Computed values

rutile TiO2 (P42/mnm), Ir on Ti's site, charge 0, spin 1/2, about C2h symmetry, nucleus: O with 2 Ti at 1.91 to 1.95 Å and 1 Ir at 2.02 Å, 2.02 Å from the atom with the most spin, mean of 2 alike by hybrid DFT (HSE06) -> isotropic ¹⁷O hyperfine coupling a -0.62 MHz, axial ¹⁷O hyperfine coupling b (A∥ = a + 2b) -1.42 MHz, quadrupole coupling eQVzz/h of ¹⁷O -5.15 MHz, field-gradient asymmetry η 0.52, net spin on the atom (in its Voronoi cell) 0.003 electrons, net p spin on the atom (in its PAW sphere) 0.002 electrons
ordered Hf$_{0.5}$Zr$_{0.5}$O$_{2}$ (Pc), lanthanum replacing zirconium adjacent to tungsten replacing hafnium, polar orthorhombic phase, Hf and Zr in alternate (001) planes, charge 0, spin 1/2, about C1 symmetry, nucleus: O with 1 W at 1.98 Å, 2 Zr at 2.15 to 2.27 Å and 1 Hf at 2.38 Å, 1.98 Å from the atom with the most spin by PBEsol on HSE06 geometries -> isotropic ¹⁷O hyperfine coupling a 1.73 MHz, axial ¹⁷O hyperfine coupling b (A∥ = a + 2b) -4.36 MHz, quadrupole coupling eQVzz/h of ¹⁷O -2.29 MHz, net spin on the atom (in its Voronoi cell) 0.032 electrons
α-aluminum oxide (R-3c), hafnium replacing aluminum adjacent to an oxygen interstitial, charge 0, spin 1/2, about C1 symmetry, nucleus: O with 3 Al at 1.79 to 1.99 Å and 1 Hf at 2.00 Å, 3.77 Å from the atom with the most spin by hybrid DFT (HSE06) (remark: this charge is never the stable one) -> isotropic ¹⁷O hyperfine coupling a -9.96 MHz, axial ¹⁷O hyperfine coupling b (A∥ = a + 2b) -6.24 MHz, quadrupole coupling eQVzz/h of ¹⁷O 2.58 MHz, field-gradient asymmetry η 0.16, net spin on the atom (in its Voronoi cell) 0.032 electrons, net s spin on the atom (in its PAW sphere) 0.001 electrons
monoclinic zirconium dioxide, tungsten replacing zirconium, charge 0, spin 1, about C1 symmetry, nucleus: O with 1 W at 2.02 Å and 2 Zr at 2.07 to 2.18 Å, 2.02 Å from the atom with the most spin by r²SCAN on HSE06 geometries (remark: in a test radical the isotropic part was over 25% off the all-electron value) -> isotropic ¹⁷O hyperfine coupling a -3.58 MHz, axial ¹⁷O hyperfine coupling b (A∥ = a + 2b) -1.91 MHz
monoclinic hafnia, nitrogen replacing oxygen adjacent to yttrium replacing hafnium, charge -1, spin 1/2, on the O site with 4 Hf at a mean 2.20 Å, about C1 symmetry, nucleus: O with 3 Hf at 2.04 to 2.15 Å, 2.79 Å from the atom with the most spin by DD-PBE0 on HSE06 geometries (remark: this charge is never the stable one) -> isotropic ¹⁷O hyperfine coupling a -8.40 MHz, axial ¹⁷O hyperfine coupling b (A∥ = a + 2b) -5.93 MHz, quadrupole coupling eQVzz/h of ¹⁷O -0.65 MHz, net spin on the atom (in its Voronoi cell) 0.034 electrons
cubic yttria (Ia-3), aluminum replacing yttrium adjacent to aluminum replacing yttrium, charge +1, spin 1/2, on the Y site with 6 O at a mean 2.28 Å and the Y site with 6 O at a mean 2.28 Å, about C1 symmetry, nucleus: O with 1 Al at 1.85 Å and 3 Y at 2.34 to 2.38 Å, 2.48 Å from the atom with the most spin by r²SCAN on HSE06 geometries (remark: a lower, rearranged state exists; in a test radical the isotropic part was over 25% off the all-electron value) -> isotropic ¹⁷O hyperfine coupling a -29.9 MHz, axial ¹⁷O hyperfine coupling b (A∥ = a + 2b) -20.1 MHz
α-quartz GeO2 (P3121), Y on Ge's site, charge +1, spin 1, about C1 symmetry, nucleus: O with 1 Ge at 1.81 Å and 1 Y at 2.44 Å, 2.91 Å from the atom with the most spin by hybrid DFT (HSE06) (remark: a lower, rearranged state exists; the ground state is unsure) -> isotropic ¹⁷O hyperfine coupling a -23.4 MHz, axial ¹⁷O hyperfine coupling b (A∥ = a + 2b) -67.6 MHz, quadrupole coupling eQVzz/h of ¹⁷O -14.1 MHz, field-gradient asymmetry η 0.75, net spin on the atom (in its Voronoi cell) 0.919 electrons, net s spin on the atom (in its PAW sphere) 0.013 electrons
GaP (gallium(III) phosphide), oxygen replacing phosphorus adjacent to sulfur replacing phosphorus, charge +1, spin 1/2, about Cs symmetry, nucleus: O with 3 Ga at 2.00 to 2.01 Å, part of the defect, 2.84 Å from the atom with the most spin by PBEsol on HSE06 geometries (remark: this charge is never the stable one) -> isotropic ¹⁷O hyperfine coupling a -145 MHz, axial ¹⁷O hyperfine coupling b (A∥ = a + 2b) -8.67 MHz, quadrupole coupling eQVzz/h of ¹⁷O 5.78 MHz, net spin on the atom (in its Voronoi cell) 0.102 electrons